Calculations on Na5H4F (space group C2/m) with DFT (PBEsol) yield a lowest optical phonon at the zone centre (negative if imaginary) of 119.1 cm⁻¹.
With SevenNet-0 (machine-learned potential), we obtain for monoclinic Ca2CoTeO6 (space group #14) a lowest optical phonon at the zone centre (negative if imaginary) of 89.91 cm⁻¹.
Calculations on tetragonal Ag2HgGeTe4 (space group #121) with PET-OMAD-S+D3(BJ) (machine-learned potential) yield a lowest optical phonon at the zone centre (negative if imaginary) of 18.31 cm⁻¹.
Calculations on monoclinic ThTlTe2Br (space group #11) with PET-OMat-S (machine-learned potential) yield a lowest optical phonon at the zone centre (negative if imaginary) of 16.07 cm⁻¹.
With SevenNet-l3i5+D3(BJ) (machine-learned potential), we obtain for hexagonal SnZnSe2 (space group #186) a lowest optical phonon at the zone centre (negative if imaginary) of 15.87 cm⁻¹.
With MACE-MPA-0 (machine-learned potential), we obtain for rhombohedral ScInO (space group #166) a lowest optical phonon at the zone centre (negative if imaginary) of 46.22 cm⁻¹.
With r2SCAN meta-GGA, we obtain for tetragonal MnPd3Al4 (space group #123) (remark: doubtful) a lowest optical phonon at the zone centre (negative if imaginary) of 78.62 cm⁻¹.
Calculations on monoclinic Mg3La2Pd2 (space group #12) with MACE-MPA-0 (machine-learned potential) yield a lowest optical phonon at the zone centre (negative if imaginary) of 65.12 cm⁻¹.
Calculations on orthorhombic Pd3InSn2 (space group #63) with PET-OMAD-S (machine-learned potential) yield a lowest optical phonon at the zone centre (negative if imaginary) of 53.87 cm⁻¹.
With DFT (PBEsol), we obtain for monoclinic Mg4CuIn (space group #15) a lowest optical phonon at the zone centre (negative if imaginary) of 47.46 cm⁻¹.
With DFT (PBEsol), we obtain for ScTiNi (space group P-62m) a lowest optical phonon at the zone centre (negative if imaginary) of 107.2 cm⁻¹.
With MACE-MPA-0 (machine-learned potential), we obtain for tetragonal IrCo5Ni (space group #107) a lowest optical phonon at the zone centre (negative if imaginary) of 77.43 cm⁻¹.
With EAM (force field), we obtain for hexagonal Zr3NiCu2Al3 (space group #189) a lowest optical phonon at the zone centre (negative if imaginary) of 104.7 cm⁻¹.
With MACE-MPA-0 (machine-learned potential), we obtain for monoclinic Ba2Bi2S5 (space group #12) a lowest optical phonon at the zone centre (negative if imaginary) of 44.87 cm⁻¹.
Calculations on rhombohedral CoPt2Al4 (space group #166) with PET-OMat-S (machine-learned potential) yield a lowest optical phonon at the zone centre (negative if imaginary) of 80.21 cm⁻¹.
Calculations on monoclinic TeAsI (space group #11) with MACE-MPA-0+D3(BJ) (machine-learned potential) yield a lowest optical phonon at the zone centre (negative if imaginary) of 51.78 cm⁻¹.
Calculations on LaIrGe (space group P63/mmc) with DFT (PBEsol) yield a lowest optical phonon at the zone centre (negative if imaginary) of 62.66 cm⁻¹.
Calculations on tetragonal Nb4GaSb2 (space group #140) with PET-OMat-S (machine-learned potential) yield a lowest optical phonon at the zone centre (negative if imaginary) of 74.63 cm⁻¹.
Calculations on Zr3RuRh2 (space group P-3m1) with DFT (PBEsol) yield a lowest optical phonon at the zone centre (negative if imaginary) of 84.24 cm⁻¹.
Calculations on PtNi2Sn4 (space group R-3m) with PET-OMat-S (machine-learned potential) yield a lowest optical phonon at the zone centre (negative if imaginary) of 64.36 cm⁻¹.
Calculations on rhombohedral CsReCl6 (space group #148) with DFT (PBEsol) yield a lowest optical phonon at the zone centre (negative if imaginary) of 42.59 cm⁻¹.
Calculations on tetragonal Hf5In (space group #123) with PET-OMat-S (machine-learned potential) yield a lowest optical phonon at the zone centre (negative if imaginary) of 47.33 cm⁻¹.
Calculations on monoclinic AgP3O8 (space group #12) with MACE-MPA-0 (machine-learned potential) yield a lowest optical phonon at the zone centre (negative if imaginary) of -45.37 cm⁻¹.
Calculations on FeCo3Pd2 (space group P3m1) with r2SCAN meta-GGA yield a lowest optical phonon at the zone centre (negative if imaginary) of -41.23 cm⁻¹.